Q: What does LAK on r2SCAN geometries give for an O atom (bonded to 1 Ga and 2 Zn; 3.39 Å from the defect) at interstitial H (charge -1; as H on metal; nearest metals Ga at 1.5 Å, Ga at 2.5 Å, Zn at 2.8 Å, Ga at 3.3 Å and Ga at 3.4 Å) in amorphous InGaZnO4 of low density (5.53 g/cm³) (remark: such values missed their lab check; a learned potential made the glass; usually not the lowest form at this charge; includes a lasting rearrangement of the glass)?
A: The ¹⁷O NMR quadrupolar coupling parameter C_Q is 4.45 MHz.

Q: What does HSE06 on r2SCAN geometries give for an O atom (bonded to 2 In and 2 Ga; 2.69 Å from the defect) at interstitial H (charge -1; as H on metal; nearest metals Ga at 1.7 Å, In at 1.9 Å, Zn at 2.2 Å, Ga at 3.0 Å and In at 3.4 Å) in amorphous oxide with a metal composition of In:Ga:Zn = 3:1:2 (remark: such values missed their lab check; a learned potential made the glass; the structure isn't a minimum in HSE06; usually not the lowest form at this charge)?
A: The ¹⁷O NMR quadrupolar coupling parameter C_Q is -3.46 MHz.